DFT results

## Cu2Ag3La2 in C2/m
rVV10 results
electronic DOS in a window of about ±0.4 eV centered on the Fermi energy: 0.632 states/eV per atom

## Ir7Zn in Fm-3m
PBEsol results
remark: doubtful
electronic DOS in a window of about ±0.4 eV centered on the Fermi energy: 0.799 states/eV per atom

## ScHf5N6 in C2/m, neutral Sc-on-Hf antisite (site 1 of 3), 36-atom cell
r²SCAN+rVV10 results
electronic DOS in a window of about ±0.4 eV centered on the Fermi energy: 0.275 states/eV per atom

## Sn2Ag3Ni3 in Pmm2
r²SCAN+rVV10 results
electronic DOS in a window of about ±0.4 eV centered on the Fermi energy: 0.573 states/eV per atom

## SnPd4 in Fdd2
SG4 results
electronic DOS in a window of about ±0.4 eV centered on the Fermi energy: 0.663 states/eV per atom

## TiMg in P4/nmm
HSE06 results
electronic DOS in a window of about ±0.4 eV centered on the Fermi energy: 0.449 states/eV per atom

## La8Ge5Te in I-4, Sn substituting for Ge (site 1 of 2), 1 in 10
optPBE-vdW results
electronic DOS in a window of about ±0.4 eV centered on the Fermi energy: 0.769 states/eV per atom

## Ga2Cu2Y in I4/mmm, point defect Sr_Y, sublattice concentration 1/5
r2SCAN results
remark: doubtful: the average over energy may be far from the value at the Fermi level itself, and can even change the other way
electronic DOS in a window of about ±0.4 eV centered on the Fermi energy: 0.462 states/eV per atom